| compound | case | method | highest chlorine atomic spin population (Hirshfeld) | Hirshfeld α−β population summed over the C5H5N ligand |
|---|---|---|---|---|
| gaseous SbCl3(py)⁺ | doublet, cation of: trichloro(pyridine)antimony | ωB97X-D3(BJ) | 0.30 | 0.01 |